{"formula": "Hf₄GaC₂Se", "sg": "P6̄m2", "xc": "DFT-r2SCAN", "11 component of the elastic stiffness tensor in Voigt notation [GPa]": 318, "12 component of the elastic stiffness tensor in Voigt notation [GPa]": 75.0, "13 component of the elastic stiffness tensor in Voigt notation [GPa]": 84.1, "33 component of the elastic stiffness tensor in Voigt notation [GPa]": 295, "44 component of the elastic stiffness tensor in Voigt notation [GPa]": 119}
{"formula": "Sc2Ti4Al3C3", "sg": "C2/c", "xc": "DFT-r2SCAN", "44 component of the elastic stiffness tensor in Voigt notation [GPa]": 86.1, "55 component of the elastic stiffness tensor in Voigt notation [GPa]": 85.8, "66 component of the elastic stiffness tensor in Voigt notation [GPa]": 110, "15 component of the elastic stiffness tensor in Voigt notation [GPa]": 0.9, "25 component of the elastic stiffness tensor in Voigt notation [GPa]": 2.5, "35 component of the elastic stiffness tensor in Voigt notation [GPa]": -0.9}
{"formula": "SrMg₃Ge₂", "sg": "C2/m", "xc": "DFT-r2SCAN", "46 component of the elastic stiffness tensor in Voigt notation [GPa]": -7.6}
{"formula": "Y2ScAg", "sg": "Imm2", "xc": "DFT-r2SCAN", "11 component of the elastic stiffness tensor in Voigt notation [GPa]": 94.6, "12 component of the elastic stiffness tensor in Voigt notation [GPa]": 34.5, "13 component of the elastic stiffness tensor in Voigt notation [GPa]": 42.6, "22 component of the elastic stiffness tensor in Voigt notation [GPa]": 99.2, "23 component of the elastic stiffness tensor in Voigt notation [GPa]": 20.8, "33 component of the elastic stiffness tensor in Voigt notation [GPa]": 98.8}
{"formula": "cesium neptunate", "sg": "I4/mmm", "xc": "DFT-r2SCAN", "11 component of the elastic stiffness tensor in Voigt notation [GPa]": 134, "12 component of the elastic stiffness tensor in Voigt notation [GPa]": 28.2, "13 component of the elastic stiffness tensor in Voigt notation [GPa]": 19.9, "33 component of the elastic stiffness tensor in Voigt notation [GPa]": 49.8, "44 component of the elastic stiffness tensor in Voigt notation [GPa]": 10.9, "66 component of the elastic stiffness tensor in Voigt notation [GPa]": 41.0}
{"formula": "CrPS4", "sg": "C2/m", "xc": "r2SCAN+rVV10", "11 component of the elastic stiffness tensor in Voigt notation [GPa]": 125, "12 component of the elastic stiffness tensor in Voigt notation [GPa]": 35.2, "13 component of the elastic stiffness tensor in Voigt notation [GPa]": 12.7, "22 component of the elastic stiffness tensor in Voigt notation [GPa]": 81.9, "23 component of the elastic stiffness tensor in Voigt notation [GPa]": 11.4, "33 component of the elastic stiffness tensor in Voigt notation [GPa]": 29.7}
{"formula": "ThIr₂Ge₂", "sg": "P4/nmm", "xc": "DFT-r2SCAN", "11 component of the elastic stiffness tensor in Voigt notation [GPa]": 276, "12 component of the elastic stiffness tensor in Voigt notation [GPa]": 132, "13 component of the elastic stiffness tensor in Voigt notation [GPa]": 153, "33 component of the elastic stiffness tensor in Voigt notation [GPa]": 277, "44 component of the elastic stiffness tensor in Voigt notation [GPa]": 78.2, "66 component of the elastic stiffness tensor in Voigt notation [GPa]": 64.1}
{"formula": "SrLaPd₂In₄", "sg": "Amm2", "xc": "DFT-r2SCAN", "44 component of the elastic stiffness tensor in Voigt notation [GPa]": 16.5, "55 component of the elastic stiffness tensor in Voigt notation [GPa]": 27.8, "66 component of the elastic stiffness tensor in Voigt notation [GPa]": 54.2}